- monoclinic Ga₂O₃, V(Ga) defect, charge +1, spin 1, on the Ga site with 4 O at a mean 1.84 Å, about C1 symmetry, nucleus: Ga with 6 O at 1.91 to 2.17 Å, 4.48 Å from the atom with the most spin: PBEsol on HSE06 geometries (remark: a lower, rearranged state exists; the state is in doubt) quadrupole coupling eQVzz/h of ⁶⁹Ga 22.7 MHz, net spin on the atom (in its Voronoi cell) 0.000 electrons
- wurtzite GaN in P63mc, Ga on N's site, charge +1, spin 3/2, about C3v symmetry, nucleus: Ga with 4 Ga at 2.33 to 2.34 Å, part of the defect and with the most spin: DD-PBE0 on HSE06 geometries quadrupole coupling eQVzz/h of ⁶⁹Ga -0.62 MHz, net spin on the atom (in its Voronoi cell) 1.064 electrons
- InGaZnO₄ in P2/m, V(In)-Hᵢ complex, Ga and Zn ordered in rows, charge -1, spin 1/2, on the In site with 6 O at a mean 2.19 Å, about Cs symmetry, nucleus: Ga with 5 O at 1.87 to 2.20 Å, 4.63 Å from the atom with the most spin, mean of 2 alike: PBEsol on HSE06 geometries quadrupole coupling eQVzz/h of ⁶⁹Ga -8.82 MHz, net spin on the atom (in its Voronoi cell) 0.000 electrons
- bixbyite In2O3 in Ia-3, Ga on In's site next to a vacancy of In, charge 0, spin 1/2, on the In site with 6 O at a mean 2.19 Å and the In site with 6 O at a mean 2.19 Å, about C1 symmetry, nucleus: Ga with 5 O at 1.88 to 2.12 Å, part of the defect, 3.3 Å from the atom with the most spin: DFT-HSE06 quadrupole coupling eQVzz/h of ⁶⁹Ga -15.0 MHz, field-gradient asymmetry η 0.26, net spin on the atom (in its Voronoi cell) 0.000 electrons
- α-quartz SiO₂, Ga(Si) defect, charge 0, spin 1/2, about C1 symmetry, nucleus: Ga with 4 O at 1.76 to 2.00 Å, part of the defect, 2.0 Å from the atom with the most spin: r2SCAN on HSE06 geometries (remark: HSE06, which gave the structure, may spread the hole too far) quadrupole coupling eQVzz/h of ⁶⁹Ga 59.5 MHz, net spin on the atom (in its Voronoi cell) -0.010 electrons
- rutile TiO₂, Ga(Ti) defect, charge 0, spin 1/2, about C1 symmetry, nucleus: Ga with 6 O at 1.93 to 2.04 Å, part of the defect, 2.04 Å from the atom with the most spin: DFT-HSE06 quadrupole coupling eQVzz/h of ⁶⁹Ga -8.45 MHz, field-gradient asymmetry η 0.17, net spin on the atom (in its Voronoi cell) -0.006 electrons, net s spin on the atom (in its PAW sphere) -0.003 electrons, net p spin on the atom (in its PAW sphere) -0.006 electrons